Computed values

compound	system	theory	result
P42/nmc tetragonal ZrO2, Sc on 6.25% of cation sites, compensating O vacancies on 1.56% of O sites	clamped to the polar phase's (001) plane at -3% biaxial strain, in its own lowest orientation, one quasi-random Zr30Sc2O63 cell	r²SCAN+rVV10	average QTAIM atomic charge of Sc 2.12 e; average QTAIM atomic charge of Zr 2.69 e; average QTAIM atomic charge of O -1.35 e
Sc-doped antipolar orthorhombic Pbca Hf0.5Zr0.5O2 with 6.25% Sc on the cation sites and 1.56% charge-compensating O vacancies on the O sites	clamped to the polar phase's (001) plane at +2% biaxial strain, in its own lowest orientation, one quasi-random Hf15Zr15Sc2O63 cell	r²SCAN+rVV10	average QTAIM atomic charge of Sc 2.12 e; average QTAIM atomic charge of Hf 2.73 e; average QTAIM atomic charge of Zr 2.69 e; average QTAIM atomic charge of O -1.36 e